DFT results

Within DFT-PBE, AlTi6SiC4 [P-6m2, hexagonal] is found to have a lattice constant a of 3.078 Å, a lattice constant c of 18.17 Å, a density of 4.348 g/cm³ and a mean distance to the nearest neighbour of 2.221 Å. Measurements on Ti3Si0.5Al0.5C2 (alloy, P63/mmc) find a density of 4.35 g/cm³ (polycrystal, 298 K).

Within DFT-PBE, GaIn3Sb4 [Amm2, orthorhombic] (at p = 6 GPa) is found to have a lattice constant a of 4.437 Å, a lattice constant b of 8.896 Å, a lattice constant c of 12.56 Å, a density of 6.038 g/cm³, a mean distance to the nearest neighbour of 2.681 Å and a mean distance from the Sb site to its 4 nearest neighbours of 2.721 Å.

Within PBE+D3(BJ), ZnMgCl4 [C2/m, monoclinic] is found to have a lattice constant a of 11.87 Å, a lattice constant b of 3.584 Å, a lattice constant c of 6.199 Å, a density of 2.961 g/cm³, a mean distance to the nearest neighbour of 2.478 Å and a β of the conventional cell of 100.0 °.

simple cubic Bi was studied in DFT-PBE, where its lattice constant a equals 3.275 Å, its density equals 9.875 g/cm³ and its mean distance to the nearest neighbour equals 3.275 Å. As measured, Bi (rhombohedral, R-3m) has a density of 9.8 g/cm³ (298 K).

Within DFT (LDA), Mg2GeSiN4 [P21] is found to have a lattice constant a of 5.355 Å, a lattice constant b of 5.037 Å, a lattice constant c of 6.498 Å, a density of 3.891 g/cm³, a mean distance to the nearest neighbour of 1.841 Å and a β of the conventional cell of 90.13 °.

InLiCs2I6 [P4/mmm, tetragonal] (at p = 1 GPa) was studied in DFT-PBEsol, where its lattice constant a equals 5.803 Å, its lattice constant c equals 11.49 Å, its density equals 4.930 g/cm³, its mean distance to the nearest neighbour equals 3.062 Å, its shortest distance from Li to its first shell of neighbours equals 2.902 Å and its longest distance from Li to its first shell of neighbours equals 2.952 Å.

A sheet of InGaSe2 (+1.6% uniaxial strain along a shortest lattice vector) was studied in DFT-PBEsol, where its lattice constant a equals 3.923 Å, its lattice constant b equals 20.04 Å, its mean distance to the nearest neighbour equals 2.519 Å, its height between the outermost atoms equals 5.266 Å, its shortest distance from Ga to its first shell of neighbours equals 2.452 Å and its longest distance from Ga to its first shell of neighbours equals 2.604 Å.

Within DFT-PBE, 2H-CuGaO2 [P63/mmc] is found to have a lattice constant a of 3.022 Å, a lattice constant c of 11.57 Å, a density of 6.001 g/cm³ and a mean distance to the nearest neighbour of 1.910 Å. As measured, CuGaO2 (R-3m) has a density of 6.034 g/cm³ (X-ray).

V2BiYO8 [I-4m2, tetragonal] ((110) in-plane biaxial strain of -1.5%) was studied in DFT-PBEsol, where its lattice constant a equals 7.234 Å, its lattice constant c equals 6.233 Å, its density equals 5.378 g/cm³, its mean distance to the nearest neighbour equals 1.816 Å, its shortest distance from V to its first shell of neighbours equals 1.708 Å and its longest distance from V to its first shell of neighbours equals 1.714 Å.

Within DFT-PBE, Al5Ni [P4/mmm, tetragonal] is found to have a lattice constant a of 2.819 Å, a lattice constant c of 11.34 Å, a density of 3.568 g/cm³ and a mean distance to the nearest neighbour of 2.665 Å.

Ti2ZrBa3O9 [P4mm, tetragonal] ((001) in-plane biaxial strain of +2%) was studied in DFT-PBEsol, where its lattice constant a equals 4.133 Å, its lattice constant c equals 11.95 Å, its density equals 6.044 g/cm³, its mean distance to the nearest neighbour equals 2.170 Å, its longest distance from O to its first shell of neighbours equals 2.115 Å and its strain normal to the (001) plane equals -1.592 %.

Within r²SCAN+D3(BJ), Se [P3221, trigonal] (remark: doubtful) is found to have a lattice constant a of 7.803 Å.